LiRh2Zr in P4/mmm, no. 123 / vdW-DF-cx / theoretical band gap Eg 0.00 eV
Cu2TlInSe4 in I-4 / PET-OMAD-S (machine-learned potential) / shear sound speed (polycrystalline) 1.721 km s⁻¹ / Debye temperature from elastic wave velocities 198.1 K
Ga6InP7 in R3m, no. 160 / PBEsol / heat of formation -0.36 eV per atom
VZr2S2Se4 in P3m1, no. 156 / rVV10 / atomic volume 23.3 Å3/atom
TiAuZn2 in F-43m / PBEsol+DMFT / maximum long-time d-shell magnetic moment in the paramagnetic phase 0.242 μ_B / instantaneous d-shell moment (maximum over sites) 1.751 μ_B / m*/m_band 1.210
VYN2 in P63/mmc, no. 194 / HSE06 / incompressibility 239 GPa
Be2RbF5 in C2, no. 5, shear strain of +3% between the [010] and [100] directions / PBEsol0 / theoretical smallest valence-to-conduction band gap at the same k-point 10.30 eV
MgPb3SeSTe2 in Pm / PBEsol (remark: without LO-TO splitting) / maximum zone-center phonon frequency (no LO-TO splitting) 265 cm-1
AlRhRu4Mo2 in R-3m, no. 166 / MACE-MPA-0 (machine-learned potential) / atomic volume 14.5 Å3/atom
Zn3SnSe2STe in Cm, no. 8 / HSE06 / theoretical smallest valence-to-conduction band gap at the same k-point 2.148 eV
Hf2B3C in Imm2 / r2SCAN+SOC / atomic volume 9.6 Å3/atom
Se4O9 in R-3, no. 148, (0001) in-plane biaxial strain of -3% / vdW-DF3-opt1 / theoretical band gap Eg 1.69 eV